| Crystal | Space group | Case | Method | Result |
|---|---|---|---|---|
| Mg₃Cd₅S₅Te₃ | P3m1 | - | r²SCAN | ρ_calc 4.374 g/cm^3; mean nearest-neighbour distance 2.587 angstrom; cell length a 4.302 angstrom; c 27.90 angstrom; avg. NN distance at the Cd site (4 neighbors) 2.659 angstrom |
| Hf6ZrTiRh4 | I4mm | - | LAK | N(E) within ~0.4 eV of EF 0.670 states/eV per atom |
| Ti₂CuNi₃Al₂ | P4̄m2 | - | MACE-MPA-0 (machine-learned potential) | ΔEf -0.54 eV atom⁻¹ |
| MgTlAsCl₆ | P312 | - | LDA | θD from elastic constants 165.4 K |
| ZrAgGa | P6₃/mmc | - | PBEsol | N(E) within ~0.4 eV of EF 0.669 states/eV per atom; ω_max(Γ) of the simulation cell 227.8 cm⁻¹ |
| Mg2CdZnO4 | R3m | - | PBEsol+D3(BJ) | calculated Eg^dir 1.593 eV |
| CdIn₄P₄Se | R3m | under +3.6% shear between [11̄00] and [112̄0] | evGW0@r2SCAN | calculated energy gap 1.15 eV |
| wolframite InTaO4 | P2/c | - | RS-DDH | calculated energy gap 5.85 eV |